[hybrid DFT (HSE06)] orthorhombic AgPdO₂ (No. 47), (001) biaxial strain, ε = +1%: lowest zone-centre optic mode frequency (negative when imaginary) = 123.7 cm⁻¹